Calculated properties

We ran rev-vdW-DF2 on the reaction Al(CH3)3Cl* + Cu* → Al(CH3)2Cl* + Cu(CH3)* on Cu(111) (remark: the saddle is only one stage's, and another may be higher; DFT didn't follow the whole path) and found that its TS Al···C distance (bond cleavage) is 3.48 Å, its C···Cu distance in the TS geometry (bond making) is 1.96 Å, its ν‡ (magnitude of the imaginary frequency, fixed slab) is 42 cm⁻¹, its net QTAIM charge on the adsorbate in the transition state is -0.05 e and its zero-point energy correction to the forward activation energy is 0.04 eV. We ran optB88-vdW//rev-vdW-DF2 on the AlH(CH₃)₂Cl + RuCl₃ → Ru(CH₃)Cl₃ + AlH(CH₃)Cl reaction with all species adsorbed on Al-terminated RuAl(100) (remark: this method puts whole depositions too far uphill; a bond is so stretched that an adsorbate may be little more than its pieces) and found that its ΔE of reaction with adsorbates at infinite separation is -0.28 eV. We ran r2SCAN-D4/SMD//B3LYP-D4 on the aqueous cleavage of the Si-N bond of SiF3-NHSiH3 (a cluster model of silicon nitride) by HF2⁻ (no further explicit waters, etchant at 1 mol/L, associative path) (remark: this method missed its lab check; with so few waters the separated reactants lie too high, so the etchant seems too reactive) and found that its ΔG(separated reactants → reactant complex) at 25 °C is 6.3 kJ/mol, its free energy of the Si–F bond-forming transition state TS1 relative to the isolated reactants at 25 °C is 11.7 kJ/mol, its ΔG for forming the first intermediate, an adduct, from the separate reactants at 25 °C is -34.5 kJ/mol, its G(TS2) − G(separated reactants) for the Si–F bond-forming and H-transfer step at 25 °C is -2.0 kJ/mol, its free energy of intermediate 2 (an adduct) with respect to the isolated reactants at 25 °C is -104.4 kJ/mol and its Gibbs energy ΔG of the post-reactive complex relative to the reactants at infinite separation (25 °C) is -81.1 kJ/mol. When a free-standing (112̄0) nanofilm (thickness 1.17 nm) of C1 W1 [P6̄m2, #187] (8 atomic layers, 300 K, current along [0001]) is calculated with PBEsol + non-self-consistent spin-orbit coupling on rescaled r2SCAN geometries (remark: not checked against measurements; functionals differ widely on its moments), the ballistic conductance per unit width for a Fermi level shift of -0.2 eV is 5.29 G₀/nm, the ballistic conductance per unit width for a Fermi level shift of -0.1 eV is 5.77 G₀/nm, the ballistic conductance per unit width for a Fermi level shift of +0.1 eV is 8.70 G₀/nm and the ballistic conductance per unit width for a Fermi level shift of +0.2 eV is 9.81 G₀/nm. When one Sb atom on a free-standing octahedral (1T) TiS₂ monolayer missing one S atom from its upper face (where it lands from above) is calculated with r2SCAN+rVV10, the Bader charge of Sb is 0.56 e, the site-projected moment of Sb (Hirshfeld scheme) is 0.02 μB, the net spin moment is 2.98 μB, the shortest Sb–S interatomic distance is 2.52 Å and the shortest Sb–Ti interatomic distance is 2.80 Å. When the aqueous cleavage of the Si-O bond of Si(OSiH3)2F-OSiH3 (a cluster model of SiO2) by H3PO4 (3 further explicit waters, etchant at 1 mol/L, associative path) is calculated with LC-ωPBE-D3(BJ)/SMD//B3LYP-D4 (remark: this method missed its lab check), the Δ‡G at 25 °C (greatest increase from the reactants or any preceding local minimum) is 56.7 kJ/mol and the log10 of the Eyring rate constant per bond (s⁻¹) at 25 °C and 1 M etchant is 2.9. We ran r2SCAN+rVV10 on the reaction Si-O + HCl → Si-Cl + H-O of one molecule with one Si-O bond in amorphous organosilicate dielectric (SiCOH) averaging 0.33 methyl groups per silicon atom (simulated as Si₃₀C₁₀O₅₅H₃₀) (at one 1.63 Å bond picked as typical, with the attacked Si bonded to 3 O and 1 C, and the leaving O to 2 Si at an angle of 144° to the bond, with the molecule beside it, before it reacts) (remark: the glass is a bond-switching model) and found that its internuclear distance r between the attacked silicon and the leaving oxygen is 1.61 Å, its Si–Cl distance (attacked atom to the molecule's Cl) is 3.78 Å, its distance d(Cl–H) between the molecule's Cl and the H being transferred is 1.31 Å and its r(leaving O···transferred H) is 3.37 Å. When gaseous CdO (name: cadmium monoxide) is calculated with ωB97X-D3(BJ) (remark: the neutral has a lower form), the stockholder (Hirshfeld) charge on Cd is 0.37 e and the stockholder (Hirshfeld) charge on O is -0.37 e. We ran transition-state theory with Eckart tunneling on PW6B95-D3(BJ)//ωB97X-D3(BJ) on the gas-phase silylation Cu(acac)2 + SiH4 → Cu(SiH3)(acac) + Hacac (Hacac: acetylacetone (enol), acac: acetylacetonate) (remark: not checked against measurements) and found that its log₁₀[k∞(100 °C)/(cm³ molec⁻¹ s⁻¹)] is -32.7, its log₁₀[k∞(200 °C)/(cm³ molec⁻¹ s⁻¹)] is -28.4, its log₁₀[k∞(300 °C)/(cm³ molec⁻¹ s⁻¹)] is -25.6 and its log₁₀[k∞(400 °C)/(cm³ molec⁻¹ s⁻¹)] is -23.6. When HCOOH adsorbed on hydroxylated anatase TiO₂(001) with 4.7 × 10¹⁴ terminal OH per cm² (coverage 0.78 per nm², intact) is calculated with r2SCAN+rVV10 (remark: the real surface's reconstruction is left out), the d_min(H···O) of O-H···O hydrogen bonds, adsorbate H to acceptor is 1.55 Å, the largest C-O bond length change upon adsorption is -0.050 Å, the largest O-H bond length change upon adsorption is 0.050 Å and the largest C-H bond length change upon adsorption is -0.002 Å. When 5-atom Sn cluster on the Ru(0001) surface (lowest form found, unreacted with the surface) is calculated with r2SCAN+rVV10 (remark: this method missed its lab check; the program warned about an electronic state), the single-atom removal energy, referenced to an isolated adatom on the surface is 0.18 eV. We ran r2SCAN+rVV10//PBE0-D3(BJ) on the gas-phase reaction Al(CH2CHCH2)(C2H5)2 → Al(CH2CHCH2)(C2H5) + C2H5 (remark: not checked against measurements) and found that its reaction enthalpy at 298 K is 272.6 kJ/mol. We ran r2SCAN molecular dynamics on the recoil ejection of SiCl from the surface of Si(100)(2×1) with H–Si–Si–H dimers after replacement of H by Cl to a coverage of 6.8 × 10¹⁴ atoms/cm² (kick along the outward normal to the group SiCl as a whole, which has 3 Si-Si bonds to the surface and whose Si lies 1.94 Å below the highest atom, 1.18 nm² cell at 0 K, one trajectory after a recoil of 9.526 eV) and found that its instantaneous restoring force experienced by the SiCl moiety at time 9.72 fs is 3.42 eV/Å, its instantaneous restoring force experienced by the SiCl moiety at time 20.19 fs is 4.70 eV/Å, its instantaneous restoring force experienced by the SiCl moiety at time 33.85 fs is 3.86 eV/Å, its instantaneous restoring force experienced by the SiCl moiety at time 50.62 fs is 1.80 eV/Å, its instantaneous restoring force experienced by the SiCl moiety at time 69.29 fs is 1.46 eV/Å and its instantaneous restoring force experienced by the SiCl moiety at time 91.66 fs is 1.03 eV/Å. When gaseous InI3 (name: indium triiodide) is calculated with ωB97M-V without VV10//ωB97X-D3(BJ) (remark: not checked against measurements), the orientationally averaged static electronic polarizability is 21.8 Å3. We ran r2SCAN molecular dynamics on a knocked-on oxygen atom in Al2 O3 (corundum structure, bonded to 4 Al, 190-atom cell at 0 K, kicked about 3° off the line of one of its bonds, away from that neighbour, 45° from pointing at a bonded neighbour, 60° from the c axis, on a line that passes 1.0 Å from the O atom 4.5 Å ahead, one trajectory after a recoil of 35.7 eV) and found that its excess potential energy over the defect-free crystal at t = 28.14 fs is 23.48 eV, its excess potential energy over the defect-free crystal at t = 41.01 fs is 25.29 eV, its excess potential energy over the defect-free crystal at t = 62.95 fs is 24.39 eV, its excess potential energy over the defect-free crystal at t = 92.64 fs is 22.36 eV, its excess potential energy over the defect-free crystal at t = 140.79 fs is 22.31 eV and its excess potential energy over the defect-free crystal at t = 208.53 fs is 20.11 eV. We ran harmonic transition-state theory on optB88-vdW//rev-vdW-DF2 on MoO(NH₃)Cl*-to-MoO(HCl)(NH₂)* conversion on Mo/N-terminated beta-Mo₂N(001) (remark: the same calculation in rev-vdW-DF2 missed its lab check on barriers; only an estimate, as no saddle converged) and found that its decadic logarithm of the forward rate coefficient in s⁻¹ at 200 °C is -11.7, its decadic logarithm of the forward rate coefficient in s⁻¹ at 300 °C is -7.1, its decadic logarithm of the forward rate coefficient in s⁻¹ at 400 °C is -3.8 and its lg(k_rev/s⁻¹) at 300 °C is 10.5.